PBEsol predicts that C1 Ge3 Pb2 Si2 [Amm2] has a formation enthalpy of 0.35 eV/atom.
PBE gives Mo4 Ta1 Ti1 W2 [R-3m] (remark: doubtful: it includes the strain energy of another functional's geometry) a formation enthalpy of -0.12 eV/atom.
PBEsol predicts that C1 N1 Nb1 V1 [P-6m2] has a formation enthalpy of -0.76 eV/atom.
MACE-MPA-0 (machine-learned potential) gives Ag2 Au1 Sn1 [Pmm2] a formation enthalpy of -0.06 eV/atom.
r2SCAN predicts that ZnCdCu2F8 [Cccm] (remark: doubtful: it includes the strain energy of another functional's geometry) has a formation enthalpy of -2.14 eV/atom.
LDA predicts that Co3Sn2S2 [R-3m] (remark: doubtful: it includes the strain energy of another functional's geometry) has a formation enthalpy of -0.53 eV/atom.
PET-OMAD-S (machine-learned potential) gives GaBAsSb [P3m1] a formation enthalpy of 0.23 eV/atom.
PBE+D3 predicts that As2 In3 Sb1 [P3m1] (remark: doubtful: it includes the strain energy of another functional's geometry) has a formation enthalpy of -0.19 eV/atom.
BLYP+D3 gives ordered Sn0.75Ge0.25O2 [Pmm2] (remark: doubtful: it includes the strain energy of another functional's geometry) a formation enthalpy of -1.52 eV/atom.
LDA gives Cd3 Se1 Te2 [P3m1] a formation enthalpy of -0.41 eV/atom.
r2SCAN+rVV10 gives Au3 Cu4 [Imm2] (remark: doubtful: it includes the strain energy of another functional's geometry) a formation enthalpy of -0.02 eV/atom.
MACE-MPA-0 (machine-learned potential) gives AsNbO4 [P-4m2] a formation enthalpy of -1.87 eV/atom.